Calculated properties

aminated monoclinic HfO2(001) with 3.8 × 10¹⁴ cm⁻² bridging NH2 and 3.8 × 10¹⁴ cm⁻² bridging OH, surface O atom (bonded to N and 2 Hf; 0.2 Å below the adsorbate-free surface's top heavy atom) beside reacted XeF2 (split into Xe (with no bond to the surface) and 2 × F (on Hf)), at a coverage of 0.95/nm²
functional: r2SCAN+rVV10
remark: the surface is metastable, as it has a lower form; other products may be lower
O–N bond length: 1.44 angstrom
length of the shortest oxygen–hafnium bond: 2.18 angstrom
longest O-Hf bond distance: 2.21 angstrom